| Crystal | Symmetry | Case | Theory | Calculated band gap [eV] |
|---|---|---|---|---|
| O8 Si3 Sn1 | Pmmm | on the lattice of GeSi3O8 | MS-B86bl | 4.53 |